We ran N12-SX on a two-dimensional (2D) nanosheet of SnAt$_2$ (space group P6$_3$mc, hexagonal) (1 layer) and found that its ionization energy is 5.58 eV.

When LaCuS$_2$(11$\bar{2}$0) surface (space group P3m1, trigonal) (12.1 Å film) is calculated with PBEsol, the ionization energy is 4.04 eV.